formula & space group & method & volume [Å³ per atom] \\
\hline
Sr3AuSi5 & No. 189 & DFT-r2SCAN & 23 \\